Relaxed structures from a DFT study of Be on Ga's site next to Fe on Ga's site in Ga2O3 (C2/m)

They can include metastable forms and reference structures, such as a clean host or a free molecule. Learned potentials proposed many of the starting structures, and made any amorphous part.

A periodic cell (BeFeGa66O102, charge +1, net moment 3 μB), relaxed in HSE06:
170
Lattice="-3.3664 -4.563 -11.2802 -1.3865 -12.168 5.6401 -10.8923 6.084 -5.6401" pbc="T T T"
Ga -13.564 1.533 -15.259
O -13.128 -4.56 -13.468
O -13.092 -1.513 -13.481
O -13.096 1.534 -13.487
Ga -10.192 -3.027 -12.956
Ga -10.201 0.055 -12.945
O -9.206 -4.542 -12.65
O -9.239 -1.493 -12.645
Ga -13.461 -6.095 -12.355
Ga -13.451 -3.017 -12.348
Ga -13.443 0.023 -12.337
O -11.555 -0.005 -11.652
O -11.537 -5.994 -11.639
O -5.412 -4.558 -11.64
O -11.544 -3.101 -11.625
O -13.571 -7.546 -10.9
O -7.484 -6.069 -10.903
O -13.531 -4.551 -10.856
O -7.48 -3.046 -10.912
O -13.583 -1.557 -10.904
Ga -11.697 -7.648 -10.294
Fe -11.718 -4.592 -10.259
Ga -11.705 -1.498 -10.284
Ga -11.72 -10.649 -10.218
Ga -5.578 -6.079 -10.223
Ga -5.574 -3.035 -10.23
Ga -11.718 1.528 -10.224
O -9.873 -4.572 -9.96
O -9.831 -7.589 -9.911
O -3.657 -6.074 -9.901
O -9.823 -1.534 -9.923
O -9.809 1.508 -9.908
Ga -8.826 -9.121 -9.627
Ga -8.825 -6.09 -9.607
Ga -8.83 -3.042 -9.641
Ga -8.824 -0.011 -9.625
O -11.994 -5.86 -9.22
O -12.051 -12.163 -9.076
O -12.041 -9.082 -9.079
O -5.906 -7.604 -9.07
O -5.899 -4.552 -9.072
O -11.985 -3.198 -9.134
O -5.906 -1.514 -9.075
O -12.054 -0.035 -9.082
O -12.047 3.04 -9.068
O -8.325 -6.081 -7.858
O -8.425 -3.094 -7.863
O -8.384 -12.145 -7.847
O -8.407 -9.09 -7.847
O -8.388 -0.04 -7.847
Ga -5.458 -13.695 -7.298
Ga -5.467 -10.644 -7.299
Ga -11.595 -8.997 -7.292
Ga -5.464 -7.602 -7.292
Ga -5.447 -4.557 -7.295
Ga -11.582 -3.214 -7.266
Ga -5.43 -1.511 -7.299
Ga -11.6 -0.066 -7.301
Ga -11.59 3.016 -7.292
O -10.648 -1.627 -7.057
O -4.469 -12.164 -6.996
O -10.634 -10.57 -7.02
O -4.466 -9.129 -6.994
O -10.678 -7.435 -6.998
O -4.46 -6.086 -7.005
O -10.654 -4.747 -6.965
O -4.448 -3.038 -7.012
O -10.622 1.474 -7.009
O -10.6 4.544 -6.993
Be -11.445 -6.089 -6.779
Ga -8.7 -13.672 -6.695
Ga -8.721 -10.621 -6.69
Ga -8.749 -7.578 -6.689
Ga -8.728 -4.6 -6.682
Ga -2.533 -3.027 -6.687
Ga -8.717 -1.559 -6.696
Ga -8.702 1.492 -6.689
O -6.809 -13.683 -6.007
O -6.818 -10.639 -6.013
O -12.937 -9.114 -5.994
O -6.811 -7.607 -6.005
O -12.833 -6.081 -5.984
O -6.802 -4.563 -6.012
O -6.805 -1.537 -6.025
O -6.801 1.499 -6.013
O -8.868 -12.166 -5.279
O -8.871 -9.116 -5.282
O -8.844 -6.09 -5.266
O -2.705 -4.57 -5.273
O -8.861 -3.054 -5.291
O -2.691 -1.506 -5.282
O -8.865 -0.021 -5.284
O -8.851 3.033 -5.274
Ga -6.971 -12.161 -4.599
Ga -6.971 -9.121 -4.605
Ga -13.079 -7.595 -4.593
Ga -6.951 -6.091 -4.604
Ga -6.951 -3.05 -4.62
Ga -6.959 -0.006 -4.617
Ga -6.96 3.037 -4.597
O -5.037 -15.193 -4.277
O -5.036 -12.155 -4.288
O -5.037 -9.13 -4.281
O -5.035 -6.087 -4.274
O -5.037 -3.038 -4.271
O -11.178 -1.521 -4.263
O -5.046 -0.004 -4.273
O -11.185 1.528 -4.256
O -11.17 -7.61 -4.242
O -11.164 -4.566 -4.228
Ga -4.057 -13.677 -3.977
Ga -10.201 -9.142 -3.973
Ga -4.057 -7.606 -3.976
Ga -10.177 -6.092 -3.957
Ga -4.053 -4.561 -3.98
Ga -10.185 -3.039 -3.977
Ga -4.042 -1.517 -3.99
Ga -10.2 0.007 -3.981
Ga -10.196 3.051 -3.982
Ga -4.071 -10.642 -3.944
O -7.293 -10.645 -3.439
O -7.291 -7.609 -3.436
O -7.291 -4.563 -3.448
O -7.304 -1.524 -3.449
O -7.307 1.514 -3.44
O -3.562 -13.676 -2.215
O -3.564 -10.64 -2.198
O -9.746 -9.155 -2.198
O -3.577 -7.618 -2.207
O -9.722 -6.101 -2.188
O -3.609 -4.563 -2.2
O -9.718 -3.04 -2.194
O -3.613 -1.519 -2.202
O -3.61 1.536 -2.206
Ga -6.826 -10.659 -1.66
Ga -6.84 -7.613 -1.66
Ga -6.826 -4.566 -1.681
Ga -6.803 -1.495 -1.693
O -5.814 -12.166 -1.381
O -5.844 -9.132 -1.373
O -5.849 -6.089 -1.375
O -11.981 -4.562 -1.355
O -5.866 -3.031 -1.355
Ga -10.073 -4.583 -1.056
Ga -3.922 0.009 -1.053
Ga -3.858 -12.166 -1.043
Ga -3.934 -9.13 -1.029
Ga -10.072 -7.63 -1.042
Ga -3.933 -6.09 -1.047
Ga -3.936 -3.04 -1.043
O -2.04 -9.147 -0.36
O -8.186 -7.613 -0.362
O -2.048 -6.095 -0.358
O -8.181 -4.545 -0.381
O -2.051 -3.039 -0.357
O -4.081 -10.661 0.364
O -4.098 -7.612 0.365
O -10.228 -6.064 0.372
O -4.108 -4.556 0.368
Ga -2.203 -7.609 1.049
Ga -2.21 -4.56 1.048
Ga -2.187 -10.668 1.05
O -6.433 -9.133 1.366
O -6.442 -6.079 1.356
Ga -5.437 -10.653 1.65
Ga -5.454 -7.604 1.652
O -2.54 -12.172 2.225
O -2.532 -9.13 2.206
O -2.546 -6.083 2.206
Ga -2.074 -12.18 3.994

A periodic cell (BeFeGa66O102, net moment 4 μB), relaxed in HSE06:
170
Lattice="-3.3664 -4.563 -11.2802 -1.3865 -12.168 5.6401 -10.8923 6.084 -5.6401" pbc="T T T"
Ga -13.565 1.525 -15.254
Ga -13.56 -1.521 -15.247
O -13.113 -4.558 -13.487
O -13.093 -1.531 -13.468
O -13.097 1.521 -13.482
Ga -10.201 -3.035 -12.935
Ga -10.206 0.054 -12.93
O -9.211 -4.556 -12.658
O -9.24 -1.497 -12.642
Ga -13.454 -6.086 -12.347
Ga -13.464 -3.047 -12.322
Ga -13.439 0.003 -12.32
O -11.546 -6.094 -11.695
O -5.409 -4.561 -11.647
O -11.545 -3.111 -11.603
O -11.552 -0.006 -11.633
O -13.594 -7.582 -10.914
O -7.463 -6.082 -10.915
O -13.617 -4.565 -10.93
O -7.467 -3.038 -10.92
O -13.593 -1.541 -10.904
Ga -11.691 -7.597 -10.292
Ga -11.715 -10.628 -10.217
Ga -5.572 -6.083 -10.233
Fe -11.708 -4.594 -10.245
Ga -5.573 -3.037 -10.238
Ga -11.718 -1.524 -10.207
Ga -11.711 1.523 -10.229
O -9.802 -7.587 -9.919
O -3.655 -6.084 -9.899
O -9.792 -4.571 -9.932
O -9.807 -1.531 -9.912
O -9.8 1.513 -9.904
Ga -8.818 -9.116 -9.626
Ga -8.801 -6.084 -9.601
Ga -8.809 -3.044 -9.627
Ga -8.818 -0.009 -9.618
O -12.002 -5.905 -9.208
O -12.042 -12.151 -9.068
O -12.029 -9.065 -9.085
O -5.91 -7.605 -9.077
O -5.901 -4.557 -9.078
O -12.033 -3.08 -9.069
O -5.912 -1.518 -9.078
O -12.048 -0.009 -9.064
O -12.038 3.045 -9.077
O -8.385 -12.147 -7.843
O -8.404 -9.09 -7.841
O -8.306 -6.081 -7.844
O -8.393 -3.074 -7.847
O -8.37 -0.023 -7.843
Ga -5.467 -10.648 -7.301
Ga -11.587 -8.986 -7.3
Ga -5.472 -7.6 -7.296
Ga -5.452 -4.56 -7.298
Ga -11.58 -3.17 -7.282
Ga -5.432 -1.514 -7.303
Ga -11.585 -0.051 -7.288
Ga -11.584 3.022 -7.301
O -4.476 -12.17 -7.016
O -10.634 -10.567 -7.017
O -4.479 -9.124 -7.011
O -10.672 -7.422 -7.001
O -4.463 -6.087 -7.009
O -10.652 -4.715 -6.962
O -4.451 -3.042 -7.017
O -10.622 -1.594 -7.015
O -10.608 1.489 -7.004
O -10.6 4.55 -6.996
Be -11.45 -6.063 -6.841
Ga -8.702 -13.677 -6.692
Ga -8.721 -10.62 -6.687
Ga -8.749 -7.57 -6.687
Ga -8.734 -4.589 -6.685
Ga -2.535 -3.034 -6.69
Ga -8.703 -1.546 -6.689
Ga -8.69 1.503 -6.682
O -6.808 -13.683 -6.011
O -6.818 -10.638 -6.012
O -12.931 -9.111 -6.003
O -6.812 -7.604 -6.001
O -12.834 -6.076 -6.011
O -6.799 -4.56 -6.007
O -6.797 -1.529 -6.022
O -6.793 1.508 -6.006
O -8.866 -12.162 -5.278
O -8.87 -9.112 -5.278
O -8.844 -6.084 -5.259
O -2.704 -4.566 -5.273
O -8.856 -3.051 -5.282
O -2.689 -1.508 -5.291
O -8.853 -0.009 -5.278
O -8.846 3.038 -5.262
Ga -6.972 -12.162 -4.6
Ga -6.971 -9.117 -4.603
Ga -13.074 -7.593 -4.612
Ga -6.954 -6.086 -4.601
Ga -6.949 -3.049 -4.618
Ga -6.952 0 -4.607
Ga -6.956 3.047 -4.585
O -5.043 -15.205 -4.272
O -5.051 -12.167 -4.282
O -5.05 -9.125 -4.276
O -5.038 -6.084 -4.272
O -5.03 -3.037 -4.278
O -11.184 -1.519 -4.265
O -5.037 -0.001 -4.277
O -11.185 1.525 -4.263
O -11.168 -7.608 -4.244
O -11.171 -4.566 -4.234
Ga -4.06 -13.684 -3.988
Ga -4.069 -10.647 -3.982
Ga -10.197 -9.137 -3.966
Ga -4.061 -7.608 -3.975
Ga -10.182 -6.087 -3.957
Ga -4.052 -4.561 -3.979
Ga -10.192 -3.039 -3.981
Ga -4.036 -1.516 -3.995
Ga -10.198 0.003 -3.984
O -7.289 -1.524 -3.457
O -7.299 -10.644 -3.437
O -7.296 -7.604 -3.431
O -7.287 -4.561 -3.442
O -7.294 1.52 -3.43
O -3.572 -13.687 -2.222
O -3.592 -10.64 -2.217
O -9.742 -9.142 -2.191
O -3.597 -7.609 -2.203
O -9.73 -6.093 -2.184
O -3.599 -4.565 -2.202
O -9.742 -3.045 -2.204
O -3.6 -1.519 -2.211
O -3.61 1.532 -2.209
Ga -6.823 -10.659 -1.661
Ga -6.84 -7.611 -1.655
Ga -6.83 -4.566 -1.671
Ga -6.815 -1.518 -1.692
O -5.817 -12.17 -1.382
O -5.847 -9.13 -1.369
O -5.849 -6.088 -1.371
O -11.991 -4.567 -1.359
O -5.844 -3.043 -1.375
Ga -3.856 -12.165 -1.065
Ga -3.929 0.003 -1.053
Ga -3.93 -9.131 -1.044
Ga -10.071 -7.617 -1.032
Ga -3.934 -6.087 -1.045
Ga -10.077 -4.567 -1.046
Ga -3.929 -3.039 -1.048
O -2.042 -9.139 -0.359
O -8.184 -7.609 -0.356
O -2.045 -6.093 -0.358
O -8.18 -4.556 -0.374
O -2.042 -3.045 -0.365
O -4.081 -10.662 0.354
O -4.1 -7.609 0.365
O -10.231 -6.071 0.379
O -4.1 -4.561 0.366
Ga -2.186 -10.665 1.03
Ga -2.207 -7.614 1.046
Ga -2.207 -4.565 1.047
O -6.427 -9.129 1.369
O -6.435 -6.075 1.362
Ga -5.43 -10.649 1.647
Ga -5.45 -7.6 1.655
O -2.538 -12.173 2.207
O -2.543 -9.136 2.2
O -2.553 -6.086 2.204
Ga -2.078 -12.179 3.979
Ga -2.092 -9.134 3.974

A periodic cell (BeFeGa66O102, charge -1, net moment 5 μB), relaxed in HSE06:
170
Lattice="-3.3664 -4.563 -11.2802 -1.3865 -12.168 5.6401 -10.8923 6.084 -5.6401" pbc="T T T"
Ga -13.569 1.521 -15.26
O -13.095 -4.565 -13.471
O -13.118 -1.517 -13.483
O -13.119 1.517 -13.486
Ga -10.211 -3.017 -12.926
Ga -10.201 0.05 -12.935
O -9.218 -1.489 -12.653
O -9.225 -4.55 -12.649
Ga -13.434 -6.082 -12.298
Ga -13.429 -3.043 -12.31
Ga -13.451 0.001 -12.323
O -5.409 -4.563 -11.661
O -11.554 -6.107 -11.615
O -11.557 -2.996 -11.647
O -11.551 0.017 -11.646
O -13.596 -7.594 -10.888
O -7.459 -6.088 -10.921
O -13.623 -4.57 -10.909
O -7.459 -3.035 -10.923
O -13.609 -1.514 -10.909
Ga -11.708 -10.63 -10.229
Ga -5.572 -6.087 -10.244
Ga -5.573 -3.04 -10.245
Ga -11.705 -1.531 -10.239
Ga -11.708 1.526 -10.238
Ga -11.719 -7.564 -10.138
Fe -11.72 -4.624 -10.087
O -9.784 -7.603 -9.917
O -3.661 -6.085 -9.915
O -9.76 -4.566 -9.907
O -9.787 -1.528 -9.907
O -9.792 1.514 -9.904
Ga -8.807 -9.124 -9.622
Ga -8.795 -6.09 -9.599
Ga -8.792 -3.044 -9.614
Ga -8.809 -0.006 -9.614
O -12.036 -12.156 -9.075
O -12.037 -9.121 -9.061
O -5.9 -7.612 -9.083
O -5.909 -4.562 -9.086
O -5.911 -1.52 -9.075
O -12.034 -0.006 -9.078
O -12.035 3.051 -9.094
O -12.046 -3.023 -9.042
O -11.984 -6.103 -8.907
O -8.36 -12.152 -7.845
O -8.374 -9.104 -7.842
O -8.287 -6.085 -7.844
O -8.368 -3.061 -7.832
O -8.359 -0.013 -7.836
Ga -5.448 -10.651 -7.299
Ga -11.566 -9.009 -7.286
Ga -5.469 -7.609 -7.298
Be -11.511 -6.09 -7.285
Ga -5.478 -4.564 -7.301
Ga -11.559 -3.146 -7.271
Ga -5.433 -1.512 -7.297
Ga -11.58 -0.043 -7.301
Ga -11.587 3.027 -7.32
O -4.462 -12.175 -7.012
O -10.612 -10.586 -7.008
O -4.463 -9.126 -7.012
O -10.645 -7.458 -7.014
O -4.48 -6.084 -7.012
O -10.649 -4.708 -7.024
O -4.473 -3.05 -7.013
O -10.604 -1.572 -6.997
O -10.606 1.498 -7.011
O -10.604 4.553 -7.007
Ga -8.691 -13.68 -6.695
Ga -8.701 -10.626 -6.688
Ga -8.755 -7.574 -6.694
Ga -8.757 -4.593 -6.691
Ga -2.552 -3.042 -6.688
Ga -8.692 -1.538 -6.676
Ga -8.688 1.511 -6.676
O -12.864 -6.084 -6.067
O -6.799 -13.686 -6.016
O -6.804 -10.641 -6.011
O -12.933 -9.123 -6.012
O -6.811 -7.608 -6.002
O -6.81 -4.557 -5.997
O -6.793 -1.52 -6.004
O -6.79 1.515 -6.004
O -8.853 -12.162 -5.275
O -8.862 -9.119 -5.275
O -8.842 -6.08 -5.265
O -2.714 -4.564 -5.276
O -8.857 -3.043 -5.268
O -2.7 -1.523 -5.292
O -8.846 -0.001 -5.266
O -8.849 3.039 -5.268
Ga -13.064 -7.579 -4.663
Ga -6.97 -12.163 -4.597
Ga -6.972 -9.111 -4.605
Ga -6.964 -6.077 -4.601
Ga -6.959 -3.045 -4.597
Ga -6.95 0 -4.585
Ga -6.953 3.047 -4.59
O -5.052 -15.213 -4.28
O -5.061 -12.168 -4.28
O -5.059 -9.113 -4.277
O -11.171 -7.615 -4.253
O -5.048 -6.078 -4.269
O -11.168 -4.552 -4.254
O -5.039 -3.034 -4.271
O -11.178 -1.517 -4.256
O -5.034 0.001 -4.273
O -11.179 1.517 -4.268
Ga -4.073 -13.688 -3.988
Ga -4.084 -10.64 -3.992
Ga -10.194 -9.135 -3.969
Ga -4.063 -7.599 -3.978
Ga -10.201 -6.085 -3.991
Ga -4.06 -4.558 -3.981
Ga -10.188 -3.035 -3.96
Ga -4.037 -1.518 -3.994
Ga -10.188 0 -3.966
Ga -10.199 3.043 -3.977
O -7.295 -10.64 -3.435
O -7.301 -7.598 -3.432
O -7.292 -4.558 -3.428
O -7.291 -1.52 -3.425
O -7.286 1.528 -3.431
O -3.619 -13.709 -2.221
O -3.615 -10.628 -2.227
O -9.74 -9.137 -2.194
O -3.61 -7.6 -2.204
O -9.746 -6.087 -2.206
O -3.6 -4.562 -2.206
O -9.733 -3.038 -2.185
O -3.601 -1.517 -2.211
O -3.606 1.527 -2.212
Ga -6.82 -10.655 -1.658
Ga -6.84 -7.602 -1.659
Ga -6.845 -4.558 -1.648
Ga -6.849 -1.515 -1.638
O -5.819 -12.167 -1.378
O -5.851 -9.121 -1.369
O -5.851 -6.081 -1.368
O -11.984 -4.568 -1.363
O -5.849 -3.037 -1.371
Ga -3.839 -12.168 -1.082
Ga -3.94 0.003 -1.055
Ga -3.932 -9.128 -1.049
Ga -10.076 -7.606 -1.046
Ga -3.934 -6.084 -1.045
Ga -10.062 -4.565 -1.036
Ga -3.935 -3.038 -1.05
O -2.039 -9.128 -0.365
O -8.185 -7.609 -0.363
O -2.039 -6.093 -0.366
O -8.187 -4.578 -0.356
O -2.039 -3.049 -0.375
O -4.084 -10.647 0.346
O -4.094 -7.606 0.364
O -10.239 -6.085 0.371
O -4.092 -4.568 0.363
Ga -2.17 -10.68 0.979
Ga -2.201 -7.62 1.046
Ga -2.199 -4.571 1.039
O -6.421 -9.128 1.367
O -6.424 -6.083 1.366
Ga -5.422 -10.648 1.643
Ga -5.44 -7.604 1.657
O -2.526 -12.17 2.183
O -2.533 -9.145 2.189
O -2.54 -6.09 2.204
Ga -2.078 -12.174 3.959
Ga -2.082 -9.135 3.963

A periodic cell (BeFeGa66O102, charge +1, net moment 3 μB), relaxed in DD-r2SCAN (26.5% exact exchange):
170
Lattice="-3.3153 -4.5262 -11.2031 -1.3831 -12.0698 5.6015 -10.7797 6.0349 -5.6015" pbc="T T T"
Ga -13.403 1.521 -15.154
O -12.97 -4.522 -13.374
O -12.933 -1.498 -13.39
O -12.939 1.523 -13.395
Ga -10.076 -2.999 -12.867
Ga -10.085 0.056 -12.855
O -9.094 -4.502 -12.561
O -9.125 -1.479 -12.559
Ga -13.31 -6.048 -12.271
Ga -13.297 -2.988 -12.266
Ga -13.29 0.025 -12.251
O -11.403 -5.942 -11.553
O -5.335 -4.519 -11.557
O -11.42 -0.003 -11.567
O -11.411 -3.071 -11.542
O -13.425 -7.487 -10.831
O -7.394 -6.018 -10.831
O -13.386 -4.517 -10.781
O -7.39 -3.02 -10.839
O -13.436 -1.544 -10.833
Ga -11.571 -7.578 -10.203
Ga -5.506 -6.029 -10.154
Fe -11.589 -4.564 -10.185
Ga -5.503 -3.009 -10.159
Ga -11.575 -1.485 -10.211
Ga -11.588 1.517 -10.154
Ga -11.59 -10.56 -10.149
O -9.76 -4.534 -9.881
O -9.712 -1.521 -9.85
O -9.716 -7.528 -9.841
O -3.605 -6.024 -9.831
O -9.698 1.499 -9.836
Ga -8.716 -9.047 -9.56
Ga -8.718 -3.015 -9.57
Ga -8.716 -0.008 -9.557
Ga -8.714 -6.043 -9.537
O -11.873 -5.833 -9.141
O -11.866 -3.167 -9.065
O -11.926 -12.064 -9.013
O -11.919 -9.011 -9.012
O -5.84 -7.542 -9.008
O -5.832 -4.515 -9.009
O -5.84 -1.5 -9.011
O -11.929 -0.033 -9.018
O -11.923 3.019 -9.005
O -8.279 -12.046 -7.793
O -8.299 -9.017 -7.792
O -8.219 -6.029 -7.802
O -8.315 -3.065 -7.807
O -8.284 -0.035 -7.793
Ga -5.398 -13.583 -7.248
Ga -5.406 -10.556 -7.249
Ga -11.473 -8.925 -7.239
Ga -5.402 -7.54 -7.242
Ga -5.385 -4.519 -7.245
Ga -11.459 -3.182 -7.215
Ga -5.367 -1.497 -7.247
Ga -11.478 -0.061 -7.25
Ga -11.469 2.996 -7.242
O -10.515 -10.485 -6.972
O -10.555 -7.377 -6.957
O -4.401 -6.036 -6.959
O -4.389 -3.012 -6.965
O -10.528 -1.609 -7.009
O -10.504 1.467 -6.962
O -4.411 -12.064 -6.949
O -4.406 -9.054 -6.947
O -10.529 -4.699 -6.92
O -10.482 4.511 -6.948
Be -11.325 -6.035 -6.755
Ga -8.602 -13.56 -6.648
Ga -8.621 -10.534 -6.643
Ga -8.647 -7.516 -6.641
Ga -8.625 -4.56 -6.633
Ga -2.493 -3 -6.641
Ga -8.616 -1.542 -6.647
Ga -8.603 1.484 -6.642
O -6.73 -13.572 -5.961
O -6.738 -10.552 -5.967
O -6.731 -7.545 -5.959
O -6.721 -4.523 -5.964
O -6.723 -1.521 -5.978
O -6.72 1.49 -5.967
O -12.798 -9.04 -5.948
O -12.7 -6.029 -5.946
O -8.766 -3.026 -5.255
O -8.771 -0.019 -5.25
O -8.775 -12.066 -5.245
O -8.777 -9.041 -5.248
O -8.749 -6.038 -5.23
O -2.67 -4.531 -5.24
O -2.655 -1.492 -5.249
O -8.757 3.01 -5.241
Ga -6.897 -12.062 -4.566
Ga -6.896 -9.045 -4.572
Ga -12.946 -7.532 -4.563
Ga -6.877 -6.039 -4.569
Ga -6.876 -3.023 -4.585
Ga -6.883 -0.004 -4.585
Ga -6.885 3.015 -4.565
O -4.982 -12.057 -4.256
O -4.983 -15.071 -4.245
O -4.983 -9.053 -4.25
O -11.056 -7.546 -4.211
O -4.98 -6.035 -4.241
O -11.051 -4.526 -4.195
O -4.981 -3.01 -4.238
O -11.063 -1.507 -4.228
O -4.989 -0.002 -4.239
O -11.07 1.517 -4.223
Ga -4.005 -13.566 -3.951
Ga -4.001 -4.522 -3.951
Ga -3.987 -1.503 -3.962
Ga -10.087 0.008 -3.951
Ga -10.085 3.028 -3.955
Ga -4.024 -10.554 -3.914
Ga -10.09 -9.066 -3.944
Ga -4.005 -7.542 -3.948
Ga -10.067 -6.041 -3.929
Ga -10.073 -3.013 -3.947
O -7.222 -10.557 -3.413
O -7.221 -7.545 -3.41
O -7.221 -4.523 -3.42
O -7.234 -1.508 -3.422
O -7.238 1.503 -3.415
O -3.515 -13.565 -2.202
O -3.519 -10.549 -2.182
O -9.638 -9.077 -2.183
O -3.528 -7.554 -2.192
O -9.615 -6.047 -2.172
O -3.559 -4.524 -2.185
O -9.608 -3.013 -2.179
O -3.565 -1.505 -2.187
O -3.562 1.525 -2.19
Ga -6.763 -4.527 -1.663
Ga -6.736 -1.482 -1.681
Ga -6.759 -10.57 -1.647
Ga -6.774 -7.549 -1.647
O -5.749 -12.066 -1.373
O -5.781 -9.055 -1.365
O -5.786 -6.038 -1.366
O -11.86 -4.522 -1.348
O -5.803 -3.005 -1.346
Ga -3.812 -12.066 -1.037
Ga -3.89 -9.053 -1.02
Ga -9.97 -7.564 -1.034
Ga -3.889 -6.039 -1.039
Ga -9.97 -4.542 -1.044
Ga -3.893 -3.014 -1.035
Ga -3.878 0.01 -1.044
O -2.014 -9.068 -0.352
O -8.102 -7.549 -0.354
O -2.021 -6.043 -0.351
O -8.098 -4.505 -0.368
O -2.025 -3.011 -0.351
O -4.041 -10.572 0.359
O -4.059 -7.548 0.359
O -10.132 -6.015 0.367
O -4.067 -4.518 0.362
Ga -2.166 -10.578 1.042
Ga -2.182 -7.546 1.042
Ga -2.188 -4.522 1.041
O -6.373 -9.057 1.361
O -6.382 -6.028 1.352
Ga -5.379 -10.565 1.64
Ga -5.397 -7.541 1.642
O -2.523 -12.071 2.208
O -2.518 -9.054 2.192
O -2.53 -6.032 2.192
Ga -2.062 -12.078 3.966

A periodic cell (BeFeGa66O102, net moment 4 μB), relaxed in DD-r2SCAN (26.5% exact exchange):
170
Lattice="-3.3153 -4.5262 -11.2031 -1.3831 -12.0698 5.6015 -10.7797 6.0349 -5.6015" pbc="T T T"
Ga -13.406 1.513 -15.152
Ga -13.402 -1.507 -15.149
O -12.953 -4.524 -13.39
O -12.946 -1.51 -13.385
O -12.944 1.511 -13.392
Ga -10.088 -2.998 -12.853
Ga -10.09 0.056 -12.844
O -9.109 -4.513 -12.561
O -9.122 -1.478 -12.563
Ga -13.309 -6.036 -12.252
Ga -13.309 -3.015 -12.243
Ga -13.292 0.006 -12.238
O -11.413 -6.042 -11.576
O -5.338 -4.524 -11.566
O -11.42 0.002 -11.554
O -11.419 -3.042 -11.545
O -13.477 -4.53 -10.858
O -13.453 -7.532 -10.848
O -7.376 -6.033 -10.844
O -7.383 -3.016 -10.847
O -13.452 -1.521 -10.836
Ga -11.562 -7.559 -10.214
Ga -5.503 -6.033 -10.167
Fe -11.577 -4.539 -10.174
Ga -5.506 -3.013 -10.168
Ga -11.583 1.514 -10.162
Ga -11.586 -10.552 -10.15
Ga -11.589 -1.506 -10.15
O -9.688 -7.535 -9.846
O -3.606 -6.033 -9.835
O -9.686 -4.545 -9.834
O -9.696 -1.522 -9.841
O -9.69 1.502 -9.834
Ga -8.706 -9.049 -9.559
Ga -8.702 -3.023 -9.554
Ga -8.713 -0.01 -9.552
Ga -8.688 -6.046 -9.53
O -11.926 -5.944 -9.084
O -11.919 -12.059 -9.007
O -11.909 -9.009 -9.018
O -5.845 -7.543 -9.017
O -5.84 -4.52 -9.016
O -11.913 -3.043 -9.003
O -5.849 -1.505 -9.014
O -11.923 -0.006 -9.006
O -11.917 3.023 -9.017
O -8.276 -12.049 -7.791
O -8.294 -9.02 -7.788
O -8.199 -6.034 -7.786
O -8.285 -3.046 -7.788
O -8.267 -0.02 -7.789
Ga -5.406 -10.56 -7.252
Ga -5.373 -1.5 -7.252
Ga -11.466 2.999 -7.254
Ga -11.465 -8.919 -7.248
Ga -5.411 -7.537 -7.249
Ga -5.395 -4.521 -7.25
Ga -11.458 -3.135 -7.231
Ga -11.466 -0.047 -7.242
O -4.421 -12.072 -6.971
O -10.513 -10.484 -6.97
O -4.42 -9.049 -6.968
O -10.55 -7.369 -6.956
O -4.409 -6.035 -6.965
O -4.394 -3.015 -6.973
O -10.503 -1.575 -6.967
O -10.492 1.481 -6.961
O -10.486 4.515 -6.955
O -10.53 -4.668 -6.922
Be -11.327 -6.013 -6.814
Ga -8.605 -13.566 -6.646
Ga -8.619 -10.537 -6.641
Ga -8.645 -7.512 -6.638
Ga -8.632 -4.55 -6.636
Ga -2.497 -3.008 -6.646
Ga -8.604 -1.529 -6.639
Ga -8.593 1.493 -6.637
O -6.731 -13.574 -5.966
O -6.738 -10.552 -5.966
O -12.794 -9.038 -5.959
O -6.732 -7.543 -5.955
O -12.7 -6.025 -5.974
O -6.721 -4.52 -5.96
O -6.717 -1.513 -5.972
O -6.714 1.498 -5.963
O -2.655 -1.494 -5.261
O -8.773 -12.063 -5.245
O -8.777 -9.037 -5.245
O -8.751 -6.033 -5.226
O -2.672 -4.525 -5.243
O -8.762 -3.023 -5.245
O -8.76 -0.007 -5.244
O -8.756 3.014 -5.234
Ga -6.9 -12.064 -4.567
Ga -6.897 -9.042 -4.57
Ga -12.942 -7.53 -4.584
Ga -6.881 -6.035 -4.568
Ga -6.877 -3.021 -4.58
Ga -6.878 0 -4.573
Ga -6.881 3.02 -4.559
O -5 -12.069 -4.251
O -4.993 -15.083 -4.242
O -4.998 -9.048 -4.244
O -11.056 -7.545 -4.214
O -4.986 -6.032 -4.24
O -11.058 -4.526 -4.203
O -4.978 -3.01 -4.245
O -11.071 -1.506 -4.23
O -4.982 0 -4.244
O -11.071 1.511 -4.233
Ga -4.012 -13.575 -3.963
Ga -4.023 -10.558 -3.956
Ga -4.001 -4.522 -3.953
Ga -3.984 -1.503 -3.968
Ga -10.086 0.003 -3.953
Ga -10.088 -9.062 -3.94
Ga -4.01 -7.543 -3.949
Ga -10.073 -6.036 -3.931
Ga -10.08 -3.012 -3.948
O -7.23 -10.556 -3.412
O -7.229 -7.541 -3.407
O -7.22 -4.522 -3.416
O -7.223 -1.509 -3.423
O -7.225 1.509 -3.412
O -3.523 -13.575 -2.212
O -3.547 -10.55 -2.205
O -9.636 -9.065 -2.178
O -3.551 -7.544 -2.19
O -9.625 -6.041 -2.17
O -3.554 -4.525 -2.189
O -9.631 -3.016 -2.184
O -3.558 -1.504 -2.195
O -3.565 1.519 -2.194
Ga -6.766 -4.528 -1.658
Ga -6.758 -1.502 -1.667
Ga -6.757 -10.571 -1.649
Ga -6.775 -7.548 -1.645
O -5.755 -12.07 -1.375
O -5.785 -9.054 -1.362
O -5.788 -6.038 -1.364
O -11.874 -4.53 -1.356
O -5.788 -3.015 -1.364
Ga -3.814 -12.065 -1.06
Ga -3.887 -9.055 -1.039
Ga -9.974 -7.553 -1.027
Ga -3.891 -6.037 -1.039
Ga -9.98 -4.529 -1.038
Ga -3.889 -3.014 -1.041
Ga -3.893 0.005 -1.044
O -2.017 -9.061 -0.353
O -8.101 -7.547 -0.351
O -2.019 -6.042 -0.354
O -8.097 -4.523 -0.366
O -2.019 -3.019 -0.361
O -4.043 -10.574 0.346
O -4.061 -7.547 0.357
O -10.137 -6.025 0.37
O -4.061 -4.525 0.358
Ga -2.166 -10.576 1.02
Ga -2.187 -7.551 1.038
Ga -2.187 -4.527 1.036
O -6.367 -9.056 1.361
O -6.375 -6.031 1.357
Ga -5.372 -10.563 1.635
Ga -5.391 -7.541 1.644
O -2.525 -12.073 2.188
O -2.532 -9.062 2.184
O -2.538 -6.035 2.188
Ga -2.073 -12.08 3.949
Ga -2.086 -9.06 3.945
